Ti4Fe5Sb4 (P-43m, no. 215) | DFT-PBE | max. atomic moment 0.28 μ_B | saturation magnetisation μ_0M_s 0.07 T | magnitude of the spin polarization at the Fermi level 4 % | energy change from FM to the most stable non-FM ordering 1 meV per magnetic atom
Cs2AgP (Cmcm, no. 63) | DFT-PBE | mean atomic volume 36.2 Å3/atom
Mg2ZnNi3O6 (C2/m, no. 12) | DFT-r2SCAN | total magnetic moment per atom 0.17 μB per atom
KClO4·H2O (P1, no. 1) | r²SCAN+rVV10 | total magnetic moment per atom 0.00 μB per atom
CaRhAs (I41md, no. 109) | DFT-r2SCAN | mean atomic volume 20.9 Å3/atom
UV4P2 (P42/mnm, no. 136) | DFT-r2SCAN | total magnetic moment per atom 0.00 μB per atom
Li4Fe3O8 (P1) | r²SCAN+U | density ρ 3.96 g/cm3 | energy relative to the most stable decomposition products 76 meV atom⁻¹
RbVP2S7 (C2) | r²SCAN+rVV10 | total magnetic moment per atom 0.00 μB per atom
Sr2LaFe3O9 (P-3m1, no. 164) | DFT-r2SCAN | mean atomic volume 11.5 Å3/atom
NiSeS (Pca21, no. 29) | r²SCAN+rVV10 | formation energy -0.30 eV/atom
LiBaBr3 (P21/m, no. 11) | DFT-HSE06 | calculated energy gap 5.24 eV
LiV2F6 (P-31c), transition: Curie | r²SCAN+U fit to orders | θ_CW (fit to energies of magnetic configurations) 150 K | spin-wave bandwidth (total-energy mapping method) 81 meV | D_sw (energy-mapping method) 58 meV Å²